With r2SCAN meta-GGA, we obtain for tetragonal LaNbSi [P4/nmm, No. 129] an energy above hull of 25 meV/atom, a cohesive energy of 5.62 eV/atom, a states at Fermi level of 0.49 per eV per atom and an unenhanced Sommerfeld coefficient of 3.45 mJ/(mol K²). Calculations on In3Sn [P4/mmm] with r2SCAN meta-GGA yield an energy above hull of 73 meV/atom. Calculations on triclinic Ag₂CdF₆ [P1̄, No. 2] with r2SCAN meta-GGA yield an energy above hull of 48 meV/atom. With r2SCAN meta-GGA, we obtain for monoclinic In₄Ga₃Sn [Pc, No. 7] an energy above hull of 73 meV/atom. With r2SCAN meta-GGA, we obtain for tetragonal Ti₂MnGa [P4/mmm, No. 123] an energy above hull of 44 meV/atom. With r2SCAN meta-GGA, we obtain for tetragonal Sr₄SnP [P4/mmm, No. 123] an energy above hull of 54 meV/atom, a cohesive energy of 3.16 eV/atom, a states at Fermi level of 0.19 per eV per atom, an unenhanced Sommerfeld coefficient of 2.70 mJ/(mol K²), a density of 3.73 g/cm³ and a formation energy with spin-orbit coupling of -0.856 eV/atom. Calculations on cubic Cr₂MnAl [F4̄3m, No. 216] with r2SCAN meta-GGA yield an energy above hull of 54 meV/atom, a cohesive energy of 3.56 eV/atom, a states at Fermi level of 0.43 per eV per atom, an unenhanced Sommerfeld coefficient of 4.08 mJ/(mol K²) and a density of 5.46 g/cm³. With r2SCAN meta-GGA, we obtain for tetragonal VRh₄Al₅ [P4/mmm, No. 123] an energy above hull of 31 meV/atom. With r2SCAN meta-GGA, we obtain for monoclinic TiCoZn₂ [P2₁/m, No. 11] an energy above hull of 61 meV/atom. With r2SCAN meta-GGA, we obtain for tetragonal Ca₃In₁₂Sn [P4/mmm, No. 123] an energy above hull of 58 meV/atom. Calculations on monoclinic In₆Ga [C2/m, No. 12] with r2SCAN meta-GGA yield an energy above hull of 43 meV/atom. Calculations on hexagonal Nb₂VMn₃ [P6₃/mmc, No. 194] with r2SCAN meta-GGA yield an energy above hull of 16 meV/atom. Calculations on trigonal Sm₂CF₂ [P3̄m1, No. 164] with r2SCAN meta-GGA yield an energy above hull of 0.0 meV/atom. With r2SCAN meta-GGA, we obtain for monoclinic In₇Sn₄Bi [C2/m, No. 12] an energy above hull of 63 meV/atom. With r2SCAN+rVV10, we obtain for Ba8SbP4 [C2/m] an energy above hull of 110 meV/atom, a cohesive energy of 3.81 eV/atom, a states at Fermi level of 0.17 per eV per atom, an unenhanced Sommerfeld coefficient of 5.2 mJ/(mol K²) and a formation energy with spin-orbit coupling of -1.136 eV/atom. Calculations on cubic NbMn [Pm3̄m, No. 221] with r2SCAN meta-GGA yield an energy above hull of 62 meV/atom.